Task: estimate the HSE06 result for P1 Te1 Y2 (11-20) (No. 194) (6.1 Å film).
Answer: electronic density of states near the Fermi level (within about 0.2 eV) 0.413 states/eV per atom

Q: What does PBEsol give for Al3 Ni1 Pt1 (11-20) (No. 156) (6.2 Å film)?
A: The work function is 4.75 eV.

Task: estimate the r2SCAN result for Mg substituting for Zn in BaIrNiZn (R3m) (1 in 8).
Answer: electronic density of states near the Fermi level (within about 0.4 eV) 0.618 states/eV per atom

Task: estimate the LDA result for the neutral V_Nb defect in K3 Nb2 O9 Ti1 (No. 164) (30-atom cell, from the pure elements) (remark: doubtful: it includes the strain energy of another functional's geometry).
Answer: formation enthalpy 17.34 eV

Task: estimate the AM05 result for C1 N2 Ta2 W1 (No. 156).
Answer: electronic density of states near the Fermi level (within about 0.4 eV) 0.138 states/eV per atom

Q: What does AM05 give for Sc4 Se5 Te1 (No. 5)?
A: The effective mass of electrons is 1.26 m₀.

Q: What does optB88-vdW give for the (10-10) surface of Zr3CuAl3Si2 (P-62m) (11.6 Å film)?
A: The calculated bandgap energy is 0.00 eV.

Q: What does r²SCAN+SOC give for the Y_Lu defect in Cu1 Lu1 Si1 (No. 194) (1 in 8)?
A: The electronic density of states near the Fermi level (within about 0.4 eV) is 0.343 states/eV per atom.

Q: What does PBEsol give for a (001)-cut slab of Ag1 Rb1 S3 (about 10 Å thick (on the ordered crystal's own axes), with O for the outermost S)?
A: The valence band maximum below the vacuum level is 4.07 eV.

Q: What does HSE06 give for K2 Pd1 S2 (No. 36)?
A: The calculated smallest valence-to-conduction band gap at the same k-point is 2.735 eV.

Q: What does HSE06 give for Au5 Cu4 Ge1 (101) (No. 123) (12.2 Å film)?
A: The calculated bandgap energy is 0.00 eV.

Task: estimate the optB86b-vdW+U result for Sn substituting for V in Mg3V2O8 (R-3m) (1 in 4).
Answer: net spin magnetization integrated over the cell 1 μB and maximum local spin moment 0.241 μB